First-principles data

Ta2Se5 [P2/m] | r2SCAN+rVV10 (remark: doubtful: it includes the strain energy of another functional's geometry) | enthalpy of formation -0.4 eV/atom
Mg2SnCdO4 [I4mm] | DFT (PBEsol) | enthalpy of formation -1.8 eV/atom
C1 Pb1 Sn1 V1 [P3m1] | DFT-LDA | enthalpy of formation 0.8 eV/atom
As1 In3 P1 Sb1 [P3m1] | DFT-LDA | enthalpy of formation -0.1 eV/atom
anti-Ruddlesden-Popper Sr₄P₂O | SevenNet-0 (machine-learned potential) | enthalpy of formation -1.6 eV/atom
In1 N3 Y2 [P3̄m1] | DFT (PBEsol) (remark: doubtful: it includes the strain energy of another functional's geometry) | enthalpy of formation -1.2 eV/atom
Al1 Ga2 Sb3 [P6₃mc] | RPBE (remark: doubtful: it includes the strain energy of another functional's geometry) | enthalpy of formation -0.2 eV/atom
As4 Ga8 N1 P3 [R3m] | MACE-MPA-0 (machine-learned potential) | enthalpy of formation -0.3 eV/atom
F6 Ge1 Hg1 [P4/mmm] | r2SCAN meta-GGA (remark: doubtful: it includes the strain energy of another functional's geometry) | enthalpy of formation -1.9 eV/atom
Ca2 Mn1 O6 V1 [I4/mmm] | PBE+U | enthalpy of formation -2.7 eV/atom
Ni1 O3 Y1 [R3̄c] | revPBE | enthalpy of formation -2.1 eV/atom
Nb2AsP [P1] | PET-MAD-S 1.6 (machine-learned potential) | enthalpy of formation -0.9 eV/atom
Bi1 Ca3 O7 Ta1 [I4mm] | DFT (PBE) | enthalpy of formation -2.4 eV/atom
Al1 As1 Bi1 In1 [Pmm2] | DFT (PBE) | enthalpy of formation -0.1 eV/atom
SnPb3Se2Te2 [Pm] | DFT-LDA | enthalpy of formation -0.4 eV/atom
Eu1 Hf1 K1 Nb1 O6 [P4/nmm] | r2SCAN meta-GGA (remark: doubtful: it includes the strain energy of another functional's geometry) | enthalpy of formation -3.2 eV/atom
Hf2S3Se [P3m1] | DFT (PBE) (remark: doubtful: it includes the strain energy of another functional's geometry) | enthalpy of formation -1.6 eV/atom
Ge2 O6 S1 Se1 [Pm] | r2SCAN meta-GGA (remark: doubtful: it includes the strain energy of another functional's geometry) | enthalpy of formation -1.0 eV/atom
Br3 Hg1 K1 [R3̄c] | DFT (PBE) | enthalpy of formation -1.1 eV/atom; vs observed: Br3 Hg1 K1 (phase not stated): formation enthalpy -550.2 kJ/mol
ScAlB2N4 [P1], P1 order with 67% unlike pairs | optB86b-vdW (remark: doubtful: it includes the strain energy of another functional's geometry) | enthalpy of formation -1.4 eV/atom
Co4 Ga1 Mn2 Pb1 [R3̄m] | DFT (PBE) (remark: doubtful: it includes the strain energy of another functional's geometry) | enthalpy of formation 0.0 eV/atom
Cu1 Ni1 Ru1 [Fmm2] | r2SCAN meta-GGA (remark: doubtful: it includes the strain energy of another functional's geometry) | enthalpy of formation 0.3 eV/atom
YAl2N3 [Cmcm] | DFT (PBE) | enthalpy of formation -1.0 eV/atom
Ni1 Pt1 Si4 Ti2 [Pm] | DFT (PBE) | enthalpy of formation -0.5 eV/atom